DFT results

1. amorphous form of InGaZnO4, In atom (bonded to 5 O; 3.31 Å from the defect) at interstitial H (charge +1; as a hydroxyl; nearest metals Ga at 2.5 Å, In at 2.7 Å, In at 2.8 Å, Ga at 3.1 Å and In at 3.1 Å): HSE06 on r²SCAN geometries (remark: such values missed their lab check, which had only other elements; a learned potential made the glass) quadrupole coupling C_Q of ¹¹⁵In 119 MHz
2. atomic F adsorbed on amorphous SiO2 with 4.1 Si-CH3 per nm², coverage 0.69 per nm², reacted: on 1 Si, CH3 came loose from the slab, and in the surface 1 Si-C bond opened: RPBE-D3//r²SCAN+rVV10 (remark: not checked against measurements; one small patch, and a learned potential made the glass; other products may be lower) reactive adsorption energy from the gas (negative if exothermic) -3.04 eV
3. SiBCN glass (H atomic fraction 8%, model stoichiometry Si28B24N54C8H10), reaction B-N + H2 → B-H + H-N of one molecule with one B-N bond, at one 1.44 Å bond picked for a low product, with the attacked B bonded to 2 N and 1 C, and the leaving N to 1 H and 2 B at angles of 104° and 114° to the bond, in the product: r²SCAN+rVV10 (remark: the glass is a bond-switching model) Bader charge of the attacked B 2.01 e, Bader charge of the leaving N -1.60 e, Bader charge of the molecule's attacking H -0.64 e, Bader charge of the transferred H 0.42 e
4. gaseous FeI2, name: iron diiodide: ωB97M-V without VV10//ωB97X-D3(BJ) dipole moment 0.00 D
5. gas-phase reaction Pt(CO)3 → Pt(CO)2 + CO: PBE0-D3(BJ) Pt-C distance to the leaving ligand in the reactant 1.922 Å, total Wiberg-Mayer bond order to the leaving ligand 0.76, relaxed force constant of the bond that breaks 251 N/m, Bader charge on the leaving ligand in the reactant -0.10 e, electronic dissociation energy to unrelaxed fragments 182 kJ/mol
6. a-C:H (36 at.% H, C96H54), one CO molecule, at one cell's lowest site, centred 2.3 Å from the nearest atom of the undisturbed glass, closest contact O to H 2.38 Å, at rest: r²SCAN+rVV10 (remark: the glass is a bond-switching model; for the intact gas, which may also react with the glass) harmonic wavenumber of the guest with the glass held still (highest mode) 2130 cm-1, harmonic wavenumber of the guest with the glass held still (2nd highest mode) 190 cm-1, harmonic wavenumber of the guest with the glass held still (3rd highest mode) 180 cm-1, harmonic wavenumber of the guest with the glass held still (4th highest mode) 150 cm-1, harmonic wavenumber of the guest with the glass held still (5th highest mode) 120 cm-1, harmonic wavenumber of the guest with the glass held still (6th highest mode) 70 cm-1
7. amorphous 4:1:1 indium-gallium-zinc oxide, O atom (bonded to 2 In, 1 Ga and 1 Zn; to 1 In, 1 Ga and 1 Zn without the defect; 3.27 Å from the defect) at interstitial H (charge -1; as a hydroxyl; nearest metals Zn at 2.5 Å, In at 2.8 Å, In at 2.8 Å, Ga at 3.0 Å and Ga at 3.1 Å): HSE06 on r²SCAN geometries (remark: such values missed their lab check; a learned potential made the glass; it may ionize in a larger cell; metals trap two of the electrons, and in HSE06 such forms are almost never as stable as charge +1) quadrupole coupling C_Q of ¹⁷O -4.11 MHz
8. an As dangling bond (backed by one As, one Ga and one In) with added H near the interface of Al2O3 on As-terminated In0.5Ga0.5As(001), 0.9 Å into the In0.5Ga0.5As from interface 1, the upper As-terminated (001) face of In0.5Ga0.5As against Al2O3: HSE (remark: one site in one model; the defect moves or rebonds away from this site) net spin moment (charge state -1) 1 μB, largest Hirshfeld spin of one atom, on As (charge state -1) 0.68 μB
9. amorphous In-Ga-Zn oxide (In:Ga:Zn = 4:2:3), O atom (bonded to 2 In and 1 Ga; 2.87 Å from the defect) at interstitial H (charge +1; as a hydroxyl; nearest metals Ga at 2.3 Å, Zn at 2.4 Å, Ga at 2.8 Å, In at 3.1 Å and Zn at 3.2 Å): LAK on r²SCAN geometries (remark: such values missed their lab check; a learned potential made the glass) quadrupole coupling C_Q of ¹⁷O 2.99 MHz
10. wurtzite GaN with Sr on 12.5% of the cation sites and Sn on 12.5% of the cation sites, stress-free, one quasi-random Ga36Sr6Sn6N48 cell: LDA (remark: not checked against measurements) lattice constant a 3.291 Å, lattice constant c 5.305 Å
11. gas-phase dissociation ZnEt2(NMe3) → ZnEt(NMe3) + C2H5: B2GP-PLYP-D3(BJ)//ωB97X-D3(BJ) (remark: not checked against measurements) bond dissociation energy at 0 K 2.83 eV
12. amorphous Al2O3 with 7.2 OH/nm², reaction C3H9OSi* + H* → C3H10OSi at a full inhibitor layer of hexamethyldisilazane (bound by SiMe3(NHSiMe3) + H* → SiC3H9* + SiC3H11N; 2.7 per nm²), 1.11 nm² cell: r²SCAN+rVV10 (remark: one patch of a glass that a learned potential made; the slab has a lower form) Bader charge of the reacting Al atom at the transition state 2.59 e, Bader charge of the reacting H atom at the transition state 0.64 e
13. amorphous In-Ga-Zn oxide (In:Ga:Zn = 5:1:3), O atom (bonded to 3 In; 3.86 Å from the defect) at an O vacancy holding one H (charge +1; as H on metal; the missing O was bonded to 3 In and 1 Zn; nearest metals In at 2.0 Å, In at 2.4 Å, In at 2.5 Å, Zn at 2.9 Å and In at 3.4 Å): r²SCAN (remark: not checked against measurements; a learned potential made the glass; the structure isn't a minimum in HSE06; without the cell's charged background, about 0.2 eV higher per unit of positive charge; with the core hole its sign may differ) initial-state O 1s binding-energy shift (relative to its element's mean in the defect-free film) -0.26 eV, initial-state O 1s binding-energy shift (relative to the same atom without the defect) -0.10 eV
14. SiO2 film on the Si(001) substrate in model 2, Si atom (bonded to 1 H at 1.50 Å, 2 O at 1.64 Å and 1 Si at 2.28 Å; bonded to the added H; 0.4 Å into the amorphous SiO2 from the interface) at interstitial H (charge 0; spin moment 1 μB; 0.1 Å into the Si from the interface) in a stack: PBEsol ΔSCF on HSE06 geometries (remark: atoms' shifts narrowly missed their lab check; one small model of the interface; the mean of any spin-split line; the frozen core made Si's shifts 12% too large in test molecules; includes this model's interface dipole) core-level Si 2p binding-energy shift (relative to the mean line inside the Si without the defect) 1.66 eV
15. bare Cu(111), reaction [C5H4N]* + HfI4 → I* + [C5H4N]HfI3* at a full inhibitor layer of pyridine (bound by pyridine → C5H4N* + ½ H2; 4.7 per nm²), less one molecule per cell,, 1.48 nm² cell, gas at 10 Pa: transition-state theory on r²SCAN+rVV10 (remark: not checked against measurements; a higher saddle may lie on the way; a product has no bond to the surface, and might desorb; the product can fall back, so it assumes a further step that takes 1 s; with estimated vibrations) log10 of the net rate per site in s⁻¹, ignoring competing reactions (150 °C) 4.0, log10 of the net rate per site in s⁻¹, ignoring competing reactions (250 °C) 2.5, log10 of the net rate per site in s⁻¹, ignoring competing reactions (350 °C) -0.2
16. the reaction SiCl* → Cl* + Si* on Mo(111): harmonic transition-state theory on RPBE//rev-vdW-DF2 (remark: no saddle was found on the path) log10 of the forward rate constant in s⁻¹ (200 °C) 13.0, log10 of the forward rate constant in s⁻¹ (300 °C) 13.1, log10 of the forward rate constant in s⁻¹ (400 °C) 13.1, log10 of the backward rate constant in s⁻¹ (300 °C, per site at unit coverages) 4.0
17. CCHCH(O)CHCHC* + O* → CCHCHC(O)CHC* + OH* on Ru(10-15): harmonic transition-state theory on optB88-vdW//rev-vdW-DF2 (remark: the same calculation in rev-vdW-DF2 missed its lab check on barriers; a much lower path may exist) log10 of the forward rate constant in s⁻¹ (200 °C, per site at unit coverages) -8.2, log10 of the forward rate constant in s⁻¹ (300 °C, per site at unit coverages) -4.4, log10 of the forward rate constant in s⁻¹ (400 °C, per site at unit coverages) -1.7, log10 of the backward rate constant in s⁻¹ (300 °C, per site at unit coverages) -7.9
18. CH2C adsorbate on Ru/Si-terminated RuSi(110) in the CsCl structure: rev-vdW-DF2 (remark: this method missed its lab check) formation energy (against CH4(g) and H2(g)) 2.17 eV
19. R3m InGaZnO4 with 11.1% of the Zn atoms replaced by Hf (1.4×10²¹ cm⁻³), crystal with Ga and Zn in separate layers, periodic array of neutral dopants, at the undoped r2SCAN lattice, no spin-orbit coupling: HSE06 on r²SCAN geometries (remark: this method missed its lab check) optical effective mass along c (undoped host with as many electrons in rigid bands) 1.05 m_e, optical effective mass perpendicular to c (undoped host with as many electrons in rigid bands) 0.514 m_e
20. t-phase ZrO2 (P42/nmc) with 6.25% Sr (cation-site basis) and 3.12% compensating O vacancies (O-site basis), stress-free, one quasi-random Zr30Sr2O62 cell: GGA-PBEsol (remark: the same calculation in r2SCAN+rVV10 missed its lab check; functionals disagree widely) mean static permittivity (at fixed strain) 52.1, lowest principal static permittivity (at fixed strain) 25.6, middle principal static permittivity (at fixed strain) 51.4, highest principal static permittivity (at fixed strain) 79.3
21. reaction of ZnCl2 with H2O2 to form Zn(OOH)Cl and HCl in the gas phase: PBE0-D3(BJ)//ωB97X-D3(BJ) reaction enthalpy at 298 K 93.7 kJ/mol
22. w-Al0.67Sc0.33N(0001) capacitor (Pt(111) electrodes, shorted, V = 0), 8 cation planes thick, ordered alloy with zigzag chains of the rarer cation, fcc Pt strained to fit the film, abrupt single-domain model, with 2/3 N added for each outermost cation at its top interface, at the bottom electrode: PBEsol with a finer k-mesh on r²SCAN+rVV10 geometries (remark: the same calculation in r2SCAN+rVV10 missed its lab check; an electrode reconstructed; includes any change in the interface's bonding) change in the electron barrier on polarization switching (pointing away from the electrode minus toward it) -0.30 eV
23. EtSH adsorbed on GaN(0001), with OH on three in four of the top Ga atoms and H2O on the rest, coverage 0.95 per nm², intact: rev-vdW-DF2//r²SCAN+rVV10 (remark: not checked against measurements; the slab has an unscreened polarization field; the surface is metastable, as it has a lower form) adsorption energy (negative if bound) -0.48 eV
24. gaseous GeMe2I⁻, singlet, anion of: iododimethylgermanium: ωB97X-D3(BJ) zero-point energy 1.970 eV